Computed values

MACE-MPA-0 (machine-learned potential) predicts that KCrS2O8 (P-3, No. 147) has a Voigt–Reuss–Hill shear modulus of 25.88 GPa, a Young's modulus (Voigt–Reuss–Hill average) of 62.06 GPa, a C11 of 89.13 GPa, a C12 of 7.17 GPa, a C13 of 17.60 GPa and a C33 of 51.95 GPa.
In experiments on CaF2 (Fm-3m), the Young's modulus is 96 GPa and the transverse speed of sound is 3.64 km/s (isotropic average). In experiments on CaF2 (cubic, Fm-3m), the shear modulus is 42 GPa (293 K, polycrystal average from single-crystal data). In experiments on CaF2 (fluorite, Fm-3m), the Poisson's ratio is 0.284 (298 K, Hill average of single-crystal constants, pulse ultrasonic), the longitudinal speed of sound is 6.674 km/s (295.5 K, Hill average of single-crystal constants, pulse ultrasonic) and the Debye temperature is 470 K. PET-MAD-S 1.6+D3(BJ) (machine-learned potential) predicts that orthorhombic CaF2 has a Voigt–Reuss–Hill shear modulus of 39.46 GPa, a Young's modulus (Voigt–Reuss–Hill average) of 103.2 GPa, a Poisson's ratio (Voigt–Reuss–Hill average) of 0.307, a polycrystalline longitudinal sound velocity of 6.310 km/s, a polycrystalline shear wave velocity of 3.330 km/s and a Debye temperature Θ_D from the average sound velocity of 482.2 K.
PET-OMAD-S+D3(BJ) (machine-learned potential) predicts that SrCaMgPAs (Cmc21, No. 36) has a Voigt–Reuss–Hill shear modulus of 32.03 GPa, a Young's modulus (Voigt–Reuss–Hill average) of 78.42 GPa, a Poisson's ratio (Voigt–Reuss–Hill average) of 0.224, a polycrystalline longitudinal sound velocity of 5.018 km/s, a polycrystalline shear wave velocity of 2.991 km/s and a Debye temperature Θ_D from the average sound velocity of 342.1 K.
PET-MAD-S 1.6 (machine-learned potential) gives BaAg2SiSe4 (I-42m) a Voigt–Reuss–Hill shear modulus of 14.98 GPa, a Young's modulus (Voigt–Reuss–Hill average) of 40.29 GPa, a C11 of 70.27 GPa, a C12 of 48.25 GPa, a C13 of 32.26 GPa and a C33 of 45.26 GPa.
SevenNet-l3i5 (machine-learned potential) gives MgLaNi2P2 (P-3m1, No. 164) a Voigt–Reuss–Hill shear modulus of 48.28 GPa, a Young's modulus (Voigt–Reuss–Hill average) of 128.8 GPa, a C11 of 218.3 GPa, a C12 of 101.2 GPa, a C13 of 98.87 GPa and a C33 of 148.2 GPa.
PET-OMAD-S (machine-learned potential) predicts that Hf6C (P-31m, No. 162) has a Voigt–Reuss–Hill shear modulus of 57.15 GPa, a Young's modulus (Voigt–Reuss–Hill average) of 145.5 GPa, a C11 of 181.7 GPa, a C12 of 69.27 GPa, a C13 of 66.22 GPa and a C33 of 195.5 GPa.
MACE-MPA-0 (machine-learned potential) gives Sc4GeTe3 (Pm-3m) a Voigt–Reuss–Hill shear modulus of 37.92 GPa, a Young's modulus (Voigt–Reuss–Hill average) of 94.40 GPa, a C11 of 150.6 GPa, a C12 of 17.17 GPa, a C44 of 25.49 GPa and a Poisson's ratio (Voigt–Reuss–Hill average) of 0.245.
PET-OMat-S (machine-learned potential) gives Ag7Pt2 (I4/mmm, No. 139) a Voigt–Reuss–Hill shear modulus of 32.03 GPa, a Young's modulus (Voigt–Reuss–Hill average) of 87.78 GPa, a C11 of 172.8 GPa, a C12 of 68.92 GPa, a C13 of 101.0 GPa and a C33 of 128.8 GPa.
PET-OMAD-S (machine-learned potential) gives Ag2CaI4 (C2/m, No. 12) a Voigt–Reuss–Hill shear modulus of 4.94 GPa, a Young's modulus (Voigt–Reuss–Hill average) of 13.40 GPa, a Poisson's ratio (Voigt–Reuss–Hill average) of 0.356, a polycrystalline longitudinal sound velocity of 2.080 km/s, a polycrystalline shear wave velocity of 0.983 km/s and a Debye temperature Θ_D from the average sound velocity of 100.2 K.
PET-OMAD-S (machine-learned potential) gives ordered HgSnS0.5Te1.5 (Pmmm, No. 47) a Voigt–Reuss–Hill shear modulus of 20.21 GPa, a Young's modulus (Voigt–Reuss–Hill average) of 53.50 GPa, a Poisson's ratio (Voigt–Reuss–Hill average) of 0.324, a polycrystalline longitudinal sound velocity of 3.095 km/s, a polycrystalline shear wave velocity of 1.581 km/s and a Debye temperature Θ_D from the average sound velocity of 175.7 K.
SevenNet-l3i5 (machine-learned potential) gives CaRhPtSi2 (I-4m2, No. 119) a Voigt–Reuss–Hill shear modulus of 38.41 GPa, a Young's modulus (Voigt–Reuss–Hill average) of 104.2 GPa, a C11 of 172.8 GPa, a C12 of 88.32 GPa, a C13 of 97.68 GPa and a C33 of 172.7 GPa.
EAM (force field) gives Pd2Co3Pt2Ni (I-4m2, No. 119) a Voigt–Reuss–Hill shear modulus of 62.64 GPa, a Young's modulus (Voigt–Reuss–Hill average) of 171.4 GPa, a C11 of 279.6 GPa, a C12 of 186.3 GPa, a C13 of 195.8 GPa and a C33 of 240.0 GPa.
PET-OMat-S (machine-learned potential) predicts that Au5In (R32, No. 155) has a Voigt–Reuss–Hill shear modulus of 17.64 GPa, a Young's modulus (Voigt–Reuss–Hill average) of 50.37 GPa, a C11 of 134.9 GPa, a C12 of 109.7 GPa, a C13 of 101.5 GPa and a C33 of 153.9 GPa.
PET-OMat-S (machine-learned potential) predicts that Mn3Pd4 (C2/m, No. 12) (remark: not the ground state) has a Voigt–Reuss–Hill shear modulus of 38.63 GPa, a Young's modulus (Voigt–Reuss–Hill average) of 104.3 GPa, a Poisson's ratio (Voigt–Reuss–Hill average) of 0.350, a polycrystalline longitudinal sound velocity of 4.273 km/s, a polycrystalline shear wave velocity of 2.050 km/s and a Debye temperature Θ_D from the average sound velocity of 276.8 K.
MACE-MPA-0 (machine-learned potential) gives Y4LuSb5 (I4/m, No. 87) a Voigt–Reuss–Hill shear modulus of 35.26 GPa, a Young's modulus (Voigt–Reuss–Hill average) of 88.20 GPa, a C11 of 127.0 GPa, a C12 of 31.69 GPa, a C13 of 18.33 GPa and a C33 of 140.5 GPa.
PET-MAD-S 1.6+D3(BJ) (machine-learned potential) predicts that ordered Rb1.5K0.5CuSb (Pm, No. 6) (remark: doubtful: it relaxed to a cell whose proportions differ from the given one's by over 8%) has a Voigt–Reuss–Hill shear modulus of 7.01 GPa, a Young's modulus (Voigt–Reuss–Hill average) of 18.75 GPa, a Poisson's ratio (Voigt–Reuss–Hill average) of 0.338, a polycrystalline longitudinal sound velocity of 2.645 km/s, a polycrystalline shear wave velocity of 1.309 km/s and a Debye temperature Θ_D from the average sound velocity of 135.3 K.